DFT results

Calculations on an O atom (bonded to 1 In, 1 Ga and 1 Zn; 3.12 Å from the defect) at an O vacancy holding one H (charge +1; as H on metal; the missing O was bonded to 2 In and 2 Zn; nearest metals Zn at 1.8 Å, Zn at 2.0 Å, In at 2.3 Å, In at 2.6 Å and Ga at 3.4 Å) in a-InGaZnO (In:Ga:Zn = 2:1:1) with r²SCAN (remark: not checked against measurements; a learned potential made the glass; without the cell's charged background, about 0.2 eV higher per unit of positive charge; with the core hole its sign may differ) yield an initial-state O 1s binding-energy shift (relative to its element's mean in the defect-free film) of 0.14 eV and an initial-state O 1s binding-energy shift (relative to the same atom without the defect) of 0.08 eV. With r²SCAN, we obtain for an O atom (bonded to 4 In; 3.56 Å from the defect) at an O vacancy (charge 0; the missing O was bonded to 2 In and 1 Ga; nearest metals In at 1.6 Å, In at 1.8 Å, Ga at 2.8 Å, In at 3.2 Å and In at 3.9 Å) in a-InGaZnO (In:Ga:Zn = 4:1:1) (remark: not checked against measurements; a learned potential made the glass; includes a lasting rearrangement of the glass; with the core hole its sign may differ) an initial-state O 1s binding-energy shift (relative to its element's mean in the defect-free film) of 0.57 eV and an initial-state O 1s binding-energy shift (relative to the same atom without the defect) of -0.11 eV. With r²SCAN, we obtain for an O atom (bonded to 2 Ga and 1 Zn; 2.81 Å from the defect) at interstitial H (charge -1; as H on metal; nearest metals Zn at 1.8 Å, In at 1.9 Å, Ga at 2.6 Å, Zn at 2.7 Å and Ga at 3.4 Å) in amorphous InGaZnO4 with a low mass density of 5.53 g cm⁻³ (remark: not checked against measurements; a learned potential made the glass; usually not the lowest form at this charge; without the cell's charged background, about 0.2 eV higher per unit of positive charge; with the core hole its sign may differ) an initial-state O 1s binding-energy shift (relative to its element's mean in the defect-free film) of 0.18 eV and an initial-state O 1s binding-energy shift (relative to the same atom without the defect) of -0.12 eV. Calculations on an O atom (bonded to 1 In and 2 Zn; 2.76 Å from the defect) at interstitial H (charge +1; as a hydroxyl; nearest metals Zn at 2.3 Å, Zn at 2.6 Å, Zn at 2.6 Å, In at 2.7 Å and In at 2.8 Å) in a-InGaZnO (In:Ga:Zn = 1:1:2) with r²SCAN (remark: not checked against measurements; a learned potential made the glass; without the cell's charged background, about 0.2 eV higher per unit of positive charge; with the core hole its sign may differ) yield an initial-state O 1s binding-energy shift (relative to its element's mean in the defect-free film) of -0.50 eV and an initial-state O 1s binding-energy shift (relative to the same atom without the defect) of -0.03 eV. Calculations on an O atom (bonded to 2 In and 2 Zn; 3.08 Å from the defect) at an O vacancy (charge +2; the missing O was bonded to 1 In, 1 Ga and 1 Zn; nearest metals Zn at 2.1 Å, Ga at 2.4 Å, In at 2.5 Å, In at 3.0 Å and Zn at 3.0 Å) in amorphous In-Ga-Zn oxide (In:Ga:Zn = 4:2:3) with r²SCAN (remark: not checked against measurements; a learned potential made the glass; without the cell's charged background, about 0.2 eV higher per unit of positive charge; with the core hole its sign may differ) yield an initial-state O 1s binding-energy shift (relative to its element's mean in the defect-free film) of 0.71 eV and an initial-state O 1s binding-energy shift (relative to the same atom without the defect) of 0.35 eV. Calculations on an O atom (bonded to 1 In and 2 Ga; 3.22 Å from the defect) at interstitial H (charge -1; as a hydroxyl; nearest metals Zn at 2.4 Å, Zn at 2.5 Å, Zn at 2.8 Å, In at 2.9 Å and Ga at 2.9 Å) in amorphous In-Ga-Zn oxide (In:Ga:Zn = 1:3:2) with r²SCAN (remark: not checked against measurements; a learned potential made the glass; metals trap two of the electrons, and in HSE06 such forms are almost never as stable as charge +1; without the cell's charged background, about 0.2 eV higher per unit of positive charge; with the core hole its sign may differ) yield an initial-state O 1s binding-energy shift (relative to its element's mean in the defect-free film) of -0.19 eV and an initial-state O 1s binding-energy shift (relative to the same atom without the defect) of -0.40 eV. Calculations on an O atom (bonded to 1 Ga and 2 Zn; 3.66 Å from the defect) at an O vacancy holding one H (charge +1; as H on metal; the missing O was bonded to 1 Ga and 2 Zn; nearest metals Zn at 1.9 Å, Ga at 1.9 Å, Zn at 2.3 Å, Zn at 3.5 Å and In at 3.6 Å) in a-InGaZnO (In:Ga:Zn = 1:1:4) with r²SCAN (remark: not checked against measurements; a learned potential made the glass; without the cell's charged background, about 0.2 eV higher per unit of positive charge; with the core hole its sign may differ) yield an initial-state O 1s binding-energy shift (relative to its element's mean in the defect-free film) of -0.29 eV and an initial-state O 1s binding-energy shift (relative to the same atom without the defect) of 0.09 eV. With r²SCAN, we obtain for an O atom (bonded to 3 In; 3.50 Å from the defect) at an O vacancy (charge 0; the missing O was bonded to 4 In; nearest metals In at 1.8 Å, In at 2.0 Å, In at 2.8 Å, In at 2.8 Å and In at 3.7 Å) in amorphous indium zinc oxide with an atomic In:Zn ratio of 5:1 (remark: not checked against measurements; a learned potential made the glass; the structure isn't a minimum in HSE06; it may ionize in a larger cell; includes a lasting rearrangement of the glass; with the core hole its sign may differ) an initial-state O 1s binding-energy shift (relative to its element's mean in the defect-free film) of -0.27 eV and an initial-state O 1s binding-energy shift (relative to the same atom without the defect) of -0.14 eV. Calculations on an O atom (bonded to 2 In and 2 Zn; 3.29 Å from the defect) at interstitial H (charge -1; as a hydroxyl; nearest metals Zn at 2.4 Å, Zn at 2.4 Å, Zn at 2.6 Å, In at 2.6 Å and In at 2.7 Å) in amorphous In-Ga-Zn oxide (In:Ga:Zn = 3:1:2) with r²SCAN (remark: not checked against measurements; a learned potential made the glass; it may ionize in a larger cell; metals trap two of the electrons, and in HSE06 such forms are almost never as stable as charge +1; without the cell's charged background, about 0.2 eV higher per unit of positive charge; with the core hole its sign may differ) yield an initial-state O 1s binding-energy shift (relative to its element's mean in the defect-free film) of 0.46 eV and an initial-state O 1s binding-energy shift (relative to the same atom without the defect) of -0.06 eV. Calculations on an O atom (bonded to 1 In and 3 Zn; 3.84 Å from the defect) at an O vacancy (charge +2; the missing O was bonded to 1 In and 3 Zn; nearest metals Zn at 2.1 Å, In at 2.2 Å, Zn at 2.3 Å, Zn at 2.4 Å and In at 3.4 Å) in amorphous indium zinc oxide with an atomic In:Zn ratio of 1:3 with r²SCAN (remark: not checked against measurements; a learned potential made the glass; includes a lasting rearrangement of the glass; without the cell's charged background, about 0.2 eV higher per unit of positive charge; with the core hole its sign may differ) yield an initial-state O 1s binding-energy shift (relative to its element's mean in the defect-free film) of 0.04 eV and an initial-state O 1s binding-energy shift (relative to the same atom without the defect) of 0.26 eV. With r²SCAN, we obtain for an O atom (neighbours Ga at 1.81 Å (which has 4 O), Ga at 1.85 Å (4 O), Zn at 1.93 Å (4 O)) in amorphous gallium zinc oxide with an atomic Ga:Zn ratio of 2:1 (quenched sample no. 1, free of defects) (remark: not checked against measurements; a learned potential made the glass) an initial-state O 1s binding-energy shift (relative to its element's mean in the defect-free film) of 0.12 eV. Calculations on an O atom (bonded to 3 In and 1 Zn; 3.08 Å from the defect) at an O vacancy (charge +2; the missing O was bonded to 3 In; nearest metals In at 2.2 Å, In at 2.4 Å, In at 2.6 Å, In at 3.2 Å and Zn at 3.3 Å) in amorphous indium zinc oxide with an atomic In:Zn ratio of 2:1 with r²SCAN (remark: not checked against measurements; a learned potential made the glass; without the cell's charged background, about 0.2 eV higher per unit of positive charge; with the core hole its sign may differ) yield an initial-state O 1s binding-energy shift (relative to its element's mean in the defect-free film) of 0.96 eV and an initial-state O 1s binding-energy shift (relative to the same atom without the defect) of 0.24 eV. With r²SCAN, we obtain for an O atom (bonded to 4 Zn; 2.87 Å from the defect) (the higher in shift of 2 such) at an O vacancy holding two H (charge +2; as one H on metal and a hydroxyl; the missing O was bonded to 2 Ga and 1 Zn; nearest metals Ga at 1.4 Å, Zn at 1.9 Å, Ga at 2.3 Å, Zn at 3.6 Å and Zn at 3.6 Å) in amorphous gallium zinc oxide with an atomic Ga:Zn ratio of 1:5 (remark: not checked against measurements; a learned potential made the glass; includes a lasting rearrangement of the glass; without the cell's charged background, about 0.2 eV higher per unit of positive charge; with the core hole its sign may differ) an initial-state O 1s binding-energy shift (relative to its element's mean in the defect-free film) of 0.10 eV and an initial-state O 1s binding-energy shift (relative to the same atom without the defect) of 0.00 eV. Calculations on an O atom (of a hydroxyl; neighbours Ga at 1.87 Å (which has 4 O), In at 2.21 Å (5 O); H at 0.978 Å; 0.98 Å from the defect) at interstitial H (charge -1; as a hydroxyl; nearest metals Ga at 2.5 Å, In at 2.7 Å, Ga at 3.2 Å, In at 3.2 Å and Ga at 3.5 Å) in a-InGaZnO (In:Ga:Zn = 2:2:1) with r²SCAN (remark: not checked against measurements; a learned potential made the glass; it may ionize in a larger cell; metals trap two of the electrons, and in HSE06 such forms are almost never as stable as charge +1; includes a lasting rearrangement of the glass; without the cell's charged background, about 0.2 eV higher per unit of positive charge; with the core hole its sign may differ) yield an initial-state O 1s binding-energy shift (relative to its element's mean in the defect-free film) of 0.82 eV and an initial-state O 1s binding-energy shift (relative to the same atom without the defect) of 0.54 eV. With r²SCAN, we obtain for an O atom (bonded to 1 In and 2 Ga; 3.25 Å from the defect) (the lower in shift of 2 such) at an O vacancy (charge +2; the missing O was bonded to 2 In and 1 Ga; nearest metals Ga at 2.0 Å, In at 2.0 Å, In at 2.9 Å, In at 3.4 Å and Ga at 3.5 Å) in a-InGaZnO (In:Ga:Zn = 1:2:1) (remark: not checked against measurements; a learned potential made the glass; includes a lasting rearrangement of the glass; without the cell's charged background, about 0.2 eV higher per unit of positive charge; with the core hole its sign may differ) an initial-state O 1s binding-energy shift (relative to its element's mean in the defect-free film) of 0.20 eV and an initial-state O 1s binding-energy shift (relative to the same atom without the defect) of 0.09 eV. With r²SCAN, we obtain for an O atom (bonded to 3 Ga; 3.54 Å from the defect) at an O vacancy (charge 0; the missing O was bonded to 2 Ga and 2 Zn; nearest metals Ga at 1.5 Å, Ga at 1.7 Å, Zn at 2.5 Å, Zn at 2.6 Å and Ga at 3.3 Å) in amorphous gallium zinc oxide with an atomic Ga:Zn ratio of 5:1 (remark: not checked against measurements; a learned potential made the glass; with the core hole its sign may differ) an initial-state O 1s binding-energy shift (relative to its element's mean in the defect-free film) of 0.07 eV and an initial-state O 1s binding-energy shift (relative to the same atom without the defect) of -0.05 eV. With r²SCAN, we obtain for an O atom (bonded to 2 In, 1 Ga and 1 Zn; 3.64 Å from the defect) at an O vacancy (charge +2; the missing O was bonded to 2 In, 1 Ga and 1 Zn; nearest metals Zn at 2.1 Å, In at 2.5 Å, In at 2.5 Å, Ga at 2.7 Å and In at 3.5 Å) in a-InGaZnO (In:Ga:Zn = 3:1:1) (remark: not checked against measurements; a learned potential made the glass; includes a lasting rearrangement of the glass; without the cell's charged background, about 0.2 eV higher per unit of positive charge; with the core hole its sign may differ) an initial-state O 1s binding-energy shift (relative to its element's mean in the defect-free film) of 0.30 eV and an initial-state O 1s binding-energy shift (relative to the same atom without the defect) of 0.08 eV. With r²SCAN, we obtain for an O atom (bonded to 3 Ga; 3.50 Å from the defect) at interstitial H (charge -1; as a hydroxyl; nearest metals Ga at 2.5 Å, Ga at 2.6 Å, Ga at 2.6 Å, Ga at 2.7 Å and Ga at 3.0 Å) in Ga2O3 with an amorphous structure (remark: not checked against measurements; a learned potential made the glass; metals trap two of the electrons, and in HSE06 such forms are almost never as stable as charge +1; without the cell's charged background, about 0.2 eV higher per unit of positive charge; with the core hole its sign may differ) an initial-state O 1s binding-energy shift (relative to its element's mean in the defect-free film) of 0.14 eV and an initial-state O 1s binding-energy shift (relative to the same atom without the defect) of -0.11 eV. Calculations on an O atom (bonded to 3 In; 3.33 Å from the defect) at an O vacancy (charge +2; the missing O was bonded to 3 In; nearest metals In at 2.5 Å, In at 2.7 Å, In at 2.8 Å, In at 2.9 Å and In at 3.6 Å) in amorphous In2O3 with r²SCAN (remark: not checked against measurements; a learned potential made the glass; without the cell's charged background, about 0.2 eV higher per unit of positive charge; with the core hole its sign may differ) yield an initial-state O 1s binding-energy shift (relative to its element's mean in the defect-free film) of -0.32 eV and an initial-state O 1s binding-energy shift (relative to the same atom without the defect) of 0.22 eV. Calculations on an O atom (bonded to 1 In, 1 Ga and 2 Zn; 3.95 Å from the defect) at an O vacancy holding one H (charge -1; as H on metal; the missing O was bonded to 2 Ga and 1 Zn; nearest metals Zn at 1.7 Å, Ga at 1.8 Å, Ga at 2.6 Å, Zn at 2.9 Å and In at 3.2 Å) in amorphous In-Ga-Zn oxide (In:Ga:Zn = 2:1:2) with r²SCAN (remark: not checked against measurements; a learned potential made the glass; it may ionize in a larger cell; metals trap two of the electrons, and in HSE06 such forms are almost never as stable as charge +1; includes a lasting rearrangement of the glass; without the cell's charged background, about 0.2 eV higher per unit of positive charge; with the core hole its sign may differ) yield an initial-state O 1s binding-energy shift (relative to its element's mean in the defect-free film) of 0.03 eV and an initial-state O 1s binding-energy shift (relative to the same atom without the defect) of -0.03 eV. Calculations on an O atom (bonded to 1 In, 1 Ga and 2 Zn; 3.79 Å from the defect) at interstitial H (charge -1; as H on metal; nearest metals Ga at 1.7 Å, Zn at 1.8 Å, Ga at 2.2 Å, Ga at 2.6 Å and In at 3.5 Å) in a-InGaZnO (In:Ga:Zn = 1:3:6) with r²SCAN (remark: not checked against measurements; a learned potential made the glass; usually not the lowest form at this charge; without the cell's charged background, about 0.2 eV higher per unit of positive charge; with the core hole its sign may differ) yield an initial-state O 1s binding-energy shift (relative to its element's mean in the defect-free film) of -0.23 eV and an initial-state O 1s binding-energy shift (relative to the same atom without the defect) of 0.04 eV. With r²SCAN, we obtain for an O atom (bonded to 1 In and 2 Ga; 2.48 Å from the defect) at interstitial H (charge -1; as H on metal; nearest metals Ga at 1.8 Å, In at 1.9 Å, In at 2.7 Å, Ga at 2.9 Å and Ga at 3.4 Å) in amorphous indium gallium oxide with an atomic In:Ga ratio of 1:2 (remark: not checked against measurements; a learned potential made the glass; usually not the lowest form at this charge; without the cell's charged background, about 0.2 eV higher per unit of positive charge; with the core hole its sign may differ) an initial-state O 1s binding-energy shift (relative to its element's mean in the defect-free film) of -0.42 eV and an initial-state O 1s binding-energy shift (relative to the same atom without the defect) of -0.14 eV. Calculations on an O atom (bonded to 1 In, 1 Ga and 1 Zn; to 2 In, 1 Ga and 1 Zn without the defect; 2.63 Å from the defect) at an O vacancy holding one H (charge -1; as H on metal; the missing O was bonded to 2 In, 1 Ga and 1 Zn; nearest metals In at 2.1 Å, Zn at 2.1 Å, Ga at 2.1 Å, In at 2.2 Å and Zn at 3.3 Å) in a-InGaZnO (In:Ga:Zn = 2:1:3) with r²SCAN (remark: not checked against measurements; a learned potential made the glass; metals trap two of the electrons, and in HSE06 such forms are almost never as stable as charge +1; includes a lasting rearrangement of the glass; without the cell's charged background, about 0.2 eV higher per unit of positive charge; with the core hole its sign may differ) yield an initial-state O 1s binding-energy shift (relative to its element's mean in the defect-free film) of -0.37 eV and an initial-state O 1s binding-energy shift (relative to the same atom without the defect) of -0.34 eV. With r²SCAN, we obtain for an O atom (bonded to 1 In and 3 Zn; 3.29 Å from the defect) at an O vacancy (charge 0; the missing O was bonded to 3 In and 1 Zn; nearest metals In at 1.2 Å, Zn at 2.1 Å, In at 2.3 Å, In at 3.1 Å and In at 3.2 Å) in amorphous indium zinc oxide with an atomic In:Zn ratio of 1:2 (remark: not checked against measurements; a learned potential made the glass; the structure isn't a minimum in HSE06; with the core hole its sign may differ) an initial-state O 1s binding-energy shift (relative to its element's mean in the defect-free film) of 0.11 eV and an initial-state O 1s binding-energy shift (relative to the same atom without the defect) of 0.19 eV. Calculations on an O atom (neighbours Zn at 1.90 Å (which has 4 O), Zn at 1.99 Å (4 O), Zn at 2.01 Å (4 O), Zn at 2.05 Å (4 O); 2.31 Å from the defect) at interstitial H (charge -1; as H on metal; nearest metals Zn at 1.8 Å, In at 1.9 Å, Zn at 2.0 Å, Zn at 3.0 Å and In at 3.1 Å) in amorphous indium zinc oxide with an atomic In:Zn ratio of 1:1 with r²SCAN (remark: not checked against measurements; a learned potential made the glass; it may ionize in a larger cell; usually not the lowest form at this charge; without the cell's charged background, about 0.2 eV higher per unit of positive charge; with the core hole its sign may differ) yield an initial-state O 1s binding-energy shift (relative to its element's mean in the defect-free film) of -0.20 eV and an initial-state O 1s binding-energy shift (relative to the same atom without the defect) of -0.53 eV. With r²SCAN, we obtain for an O atom (bonded to 2 In and 1 Zn; 3.57 Å from the defect) at an O vacancy (charge 0; the missing O was bonded to 1 In, 1 Ga and 2 Zn; nearest metals Ga at 1.7 Å, In at 1.8 Å, Zn at 1.9 Å, Zn at 2.8 Å and Zn at 2.9 Å) in a-InGaZnO (In:Ga:Zn = 5:1:6) (remark: not checked against measurements; a learned potential made the glass; with the core hole its sign may differ) an initial-state O 1s binding-energy shift (relative to its element's mean in the defect-free film) of -0.17 eV and an initial-state O 1s binding-energy shift (relative to the same atom without the defect) of -0.08 eV. With r²SCAN, we obtain for an O atom (bonded to 2 In and 1 Ga; to 3 In and 1 Ga without the defect; 2.82 Å from the defect) at an O vacancy holding one H (charge +1; as H on metal; the missing O was bonded to 1 In and 2 Ga; nearest metals Ga at 1.8 Å, Ga at 2.2 Å, In at 2.3 Å, In at 3.2 Å and Ga at 3.2 Å) in amorphous indium gallium oxide with an atomic In:Ga ratio of 3:1 (remark: not checked against measurements; a learned potential made the glass; without the cell's charged background, about 0.2 eV higher per unit of positive charge; with the core hole its sign may differ) an initial-state O 1s binding-energy shift (relative to its element's mean in the defect-free film) of 0.42 eV and an initial-state O 1s binding-energy shift (relative to the same atom without the defect) of -0.03 eV.